a 6-atom Bi cluster on monolayer MoS2, lowest form found, unreacted with the surface by rev-vdW-DF2 (remark: the same calculation in r2SCAN+rVV10 missed its lab check) → average adatom–adatom binding energy per atom of the cluster, isolated-adatom reference (positive = attractive) 1.97 eV, detachment energy of one atom to an isolated adatom 2.41 eV, average energy per atom needed to remove all atoms of the cluster from the surface to vacuum as free atoms 2.38 eV, fragmentation energy into adsorbed clusters of 4 and 2 atoms 1.22 eV, fragmentation energy into adsorbed clusters of 3 and 3 atoms 2.23 eV
gas-phase fragmentation of precursor ion CoF(CO)⁺ to product ion CoF⁺ and neutral CO by ωB97M-V//ωB97X-D3(BJ) (remark: not checked against measurements) → energy change on dissociation at 0 K 1.68 eV
(001) surface of CuCl<sub>2</sub>, reaction Cu* + 2 Cl* + en(g) → Cu vacancy + CuCl2(en)(g) (en = ethylenediamine) at a top Cu atom (originally bonded to 4 Cl), 1.67 nm² cell by HSE06-D3(BJ)//r2SCAN+rVV10 (remark: not checked against measurements; a lower magnetic state may exist; its electronic state is in doubt) → ΔE<sub>rxn</sub> per atom removed (overall reaction) 1.79 eV
single Zn atom on freestanding 1T-SnS<sub>2</sub> monolayer with two S vacancies at nearest sites on opposite faces by rev-vdW-DF2 on r2SCAN+rVV10 geometries (remark: the same calculation in r2SCAN+rVV10 missed its lab check) → binding energy at the most stable site, relative to the free atom (positive = bound) 0.57 eV, E<sub>TS</sub> − E<sub>free</sub> atom for penetration through the sheet 0.11 eV, energy change from an adatom on the pristine sheet to the most stable site 0.30 eV, energy at the through-sheet saddle point with respect to an adatom on the defect-free sheet 0.99 eV
Al(N(CH<sub>3</sub>)<sub>2</sub>)I2 adspecies on the (111) surface of Al/Sc-terminated Al<sub>3</sub>Sc by optB88-vdW//rev-vdW-DF2 (remark: the same calculation in rev-vdW-DF2 missed its lab check on binding energies) → free energy of adsorption with harmonic vibrational contributions at 200 °C and 10 Pa -1.04 eV, free energy of adsorption with harmonic vibrational contributions at 300 °C and 10 Pa -0.76 eV, free energy of adsorption with harmonic vibrational contributions at 400 °C and 10 Pa -0.48 eV
SiHMe3 adsorbed on bare AlN(10-10), coverage 1.08 per nm², reacted: split into SiC2H7 (on Al and N) and CH3 (on Al), 1 Si-C bond opened by rev-vdW-DF2//r2SCAN+rVV10 (remark: not checked against measurements; other products may be lower) → energy change on reactive adsorption of the gas-phase molecule (negative if exothermic) -2.57 eV
a-Si<sub>3</sub>N<sub>4</sub> with an areal density of 4.3 per nm² for NH<sub>2</sub> and 4.3 per nm² for NH, reaction MoO2Br2 → MoO2Br2* (in which the surface's Si-N bond parts), 1.16 nm² cell by rev-vdW-DF2//r2SCAN+rVV10 (remark: not checked against measurements; its edge-sharing tetrahedra may be unusually reactive; one patch of a glass that a learned potential made; the slab has a lower form) → reaction energy from the separated reactants to the adsorbed products, with the surface annealed -1.27 eV
titanium (space group P6<sub>3</sub>/mmc), randomly located boron interstitial defects (B_i), 3.1 per 100 lattice sites by GGA-PBEsol → typical nearest-neighbor distance d(B–B) 4.58 Å, typical distance d(B–Ti) to the closest Ti atom 2.14 Å, typical nearest-neighbor distance d(Ti–Ti) 2.81 Å
thermal ALD of WSi₂ on the Si-terminated (112) face of WSi₂ in its tetragonal structure (WBr₅ pulse then SiH₃Cl pulse), doses: 10 Pa for 2 s then 100 Pa for 10 s, with 5 s purges by a mean-field microkinetic model on optB88-vdW//rev-vdW-DF2 (worse than guessing on published processes) (remark: this model missed its lab check; growth from the precursor alone may be false; some by-products' volatility is assumed; saturation is unsure, as dense layers rebuild the surface; no growth of WSi2; that may be false, as this functional puts deposition too far uphill) → net per-cycle Si growth at 300 °C -0.26 atoms/nm², net per-cycle W growth at 300 °C -0.13 atoms/nm²
amorphous gallium zinc oxide with an atomic Ga:Zn ratio of 2:1, O atom (bonded to 1 Ga and 3 Zn; 3.75 Å from the defect) at interstitial H (charge -1; as H on metal; nearest metals Zn at 1.7 Å, Zn at 1.8 Å, Zn at 1.9 Å, Ga at 3.1 Å and Ga at 3.5 Å) by LAK on r2SCAN geometries (remark: such values missed their lab check; a learned potential made the glass; usually not the lowest form at this charge; includes a lasting rearrangement of the glass) → ¹⁷O QCC (C_Q) 3.08 MHz
2H-molybdenum ditelluride (space group P6<sub>3</sub>/mmc), Mo-site Sb by DD-RSH-CAM → nearest-neighbour Sb–Te distance, charge state -2 2.86 Å, antimony displacement from the lattice site in the -2 charge state 0.44 Å
Be<sub>5</sub>Hf (space group P6/mmm), r2SCAN structure by LAK → ρλ along the a axis at constant λ 16.5 ×10⁻¹⁶ Ω m², resistivity–mean free path product for transport along c, constant-λ approximation 21.9 ×10⁻¹⁶ Ω m², product of bulk resistivity and electron mean free path ρ<sub>0λ</sub> (constant λ, conductivity averaged over directions) 18.0 ×10⁻¹⁶ Ω m²
gas-phase reaction Ni(PF3)4 → Ni(PF3)3 + PF3 by a collision-limit estimate on r2SCAN-D4//PBE0-D3(BJ) with Lindemann falloff (remark: not checked against measurements) → log10 of the upper-bound rate coefficient in s⁻¹ (300 °C, 100 Pa N<sub>2</sub> buffer gas) 4.9
amorphous SiO<sub>2</sub> surface at a coverage of 4.1 OH per nm², N atom (in a molecule with no bond to the surface; bonded to 2 C; accepting an H bond from O) of intact adsorbed imidazole, coverage 0.69 per nm² by r2SCAN ΔSCF on r2SCAN+rVV10 geometries (remark: its lab check passed, but had no case like this; one small patch, and a learned potential made the glass; the surface is metastable, as it has a lower form) → N 1s core-electron binding energy (CEBE) from the adsorbate-free substrate's vacuum level on a scale anchored to one measured line 404.62 eV
GaN (P63mc) with Ge on 2.08% of the Ga sites (9.2×10²⁰ cm⁻³), periodic array of neutral dopants, at the undoped r2SCAN lattice, no spin-orbit coupling by LAK on r2SCAN geometries (remark: not checked against measurements) → dopant-induced VB edge shift (host-core reference) -0.037 eV, band-unfolding weight of the VBM state 98 %, percentage contribution of germanium to the valence band maximum (VBM) 0.1 %, CBM shift upon doping, with host-core alignment -0.085 eV, spectral weight retained by the conduction band edge 99 %, Ge character of the CBM 1.7 %
reaction cyclo[CH(SiH<sub>2</sub>)CHCHCHCH]* → (Cp)* + SiH<sub>2</sub>* on Si-terminated TaSi<sub>2</sub>(10-12) by r2SCAN+rVV10//rev-vdW-DF2 (remark: not checked against measurements) → reaction energy for separately adsorbed reactants and products 0.40 eV